When monoclinic Ag$_4$Al$_5$ (Cm) is calculated with r²SCAN, the interband ε2 (0.5 eV) is 123, the interband ε2 (0.75 eV) is 82, the interband ε2 (1 eV) is 58, the interband ε2 (1.25 eV) is 46, the interband ε2 (1.5 eV) is 37 and the interband ε2 (2 eV) is 26.